Computed values

## Cu2ZnGeTe3S (Cm), ε_[010] = +2.4%, uniaxial
PET-OMAD-S (machine-learned potential) results
volume: 25 A^3/atom